Simulation summary

When He_i migration in ScAl in Pm-3m, #221 (rate-limiting transition state for 3D diffusion, He with 1 Sc and 1 Al neighbors) is calculated with r²SCAN, the shortest He-Sc distance is 1.78 Å, the shortest He-Al distance is 2.27 Å, the distance of He from the nearest ideal Sc site is 1.36 Å and the length of He's hop is 2.38 Å.